B3N2As (space group R32), -1.5% isotropic strain within the (0001) plane by GFN1-xTB (tight binding) (remark: doubtful: it relaxed to a cell whose proportions differ from the given one's by over 8%) → total energy per atom referenced to zero strain 7.194 meV atom⁻¹, average in-plane stress (tensile positive) -6.569 GPa
Al2B4As3PSb2 (space group Cm), -3% axial strain in the [010] direction by PBEsol → total energy per atom referenced to zero strain 9.383 meV atom⁻¹, tension-positive uniaxial stress -5.760 GPa
ScLaCd6 (space group P4/mmm), -1.6% isotropic strain within the (001) plane by PET-OMAD-S (machine-learned potential) → total energy per atom referenced to zero strain 1.734 meV atom⁻¹, average in-plane stress (tensile positive) -0.778 GPa
Sb2AsS2 (space group C2/m), +0.75% biaxial strain in the (001) plane by rVV10 → total energy per atom referenced to zero strain 0.589 meV atom⁻¹, average in-plane stress (tensile positive) 0.486 GPa
InAl3P4 (space group Amm2), +1% biaxial strain in the (100) plane by PBEsol → total energy per atom referenced to zero strain 2.120 meV atom⁻¹, average in-plane stress (tensile positive) 1.585 GPa
KMgBiI6 (space group P312), +0.5% biaxial strain in the (0001) plane by PET-OMAD-S (machine-learned potential) → total energy per atom referenced to zero strain 0.148 meV atom⁻¹, average in-plane stress (tensile positive) 0.116 GPa
Ti2SrEuO6 (space group I-42m), +0.75% isotropic strain within the (001) plane by MACE-MPA-0 (machine-learned potential) → total energy per atom referenced to zero strain 1.257 meV atom⁻¹, average in-plane stress (tensile positive) 2.182 GPa
SnRh10Ge5 (space group Pm), +3% isotropic strain within the (001) plane by PET-OMat-S (machine-learned potential) → total energy per atom referenced to zero strain 16.04 meV atom⁻¹, average in-plane stress (tensile positive) 5.570 GPa